DFT results

Compound & Case & Functional & Remark & Shortest N–H bond length [Å] & Longest N–H bond [Å] & N–Zn(surf) bond length [Å] & Minimum d(H···A) for hydrogen bonds donated to O [Å] & Δz above the uppermost heavy atom of the adsorbate-free surface [Å] \\
\hline
hydroxylated (0001) slab of wurtzite ZnO (bridging OH: 5.6 nm⁻²) & N atom (bonded to 3 H, and to Zn of the surface; donating 2 H bonds to O) of intact adsorbed NH3, surface coverage 0.92 nm⁻² & r2SCAN+rVV10 & the slab has an unscreened polarization field; a bond of the surface opens & 1.01 & 1.04 & 2.03 & 1.84 & 0.8 \\